Formula	Theory	Result
P4/mmm TiAlN2(001) [rock salt (100)] on P4/mmm MnAl(101)	r2SCAN+rVV10	work of separation 2.46 J/m²; shortest distance across 2.17 Å; contact potential -3.05 eV
R-3c Ba3W2O9(11-23) on C2/m Sc2Si2O7(110)	r2SCAN+rVV10 with HSE06 band edges	valence offset (film less substrate) 0.55 eV; conduction offset (film less substrate) -0.92 eV